Compound  System  Functional  Remark  Activation energy for migration of interstitial F along [1̄01] [eV]  Activation energy for migration of interstitial F along [12̄1] [eV]
F diffusion along the Ir(111)/Ta-terminated WC-type TaN(0001) coincidence interface  periodic interface cell with 16:13 surface cells, 13.9° between the lattices, TaN strain 2.7% × 2.7%  RPBE  the same calculation in r2SCAN missed its lab check; an idealized interface  3.46  3.46